According to hybrid DFT (HSE06), a Si dangling bond (backed by two O and one Si) with B in place of the Si near the interface of SiO2 on Si(001) (model 2) (within non-crystalline SiO2, 0.9 Å from interface no. 1) (remark: one site in one model; the defect moves or rebonds away from this site; not checked against measurements) has a passivation reaction energy (negative if exothermic) exchanging atoms with α-rhombohedral B and Si (Fermi level at mid-gap of Si) of 0.44 eV. According to HISS, a Si dangling bond (backed by two C and one N) with B in place of the Si near the interface of nitrided SiO2 on 4H-SiC(11-20) (0.7 Å into the 4H-SiC from interface 1) (remark: one site in one model; not checked against measurements) has a passivation reaction energy (negative if exothermic) exchanging atoms with α-rhombohedral B and Si (Fermi level at mid-gap of 4H-SiC) of -0.31 eV.